Simulation summary

a-InGaZnO4, Zn atom (bonded to 4 O at 1.89 to 2.12 Å), non-defective cell, melt-quench realization 2 by r2SCAN (remark: such values missed their lab check; a learned potential made the glass) -> nuclear quadrupole coupling constant C_Q of ⁶⁷Zn 40.2 MHz, EFG asymmetry parameter η 0.78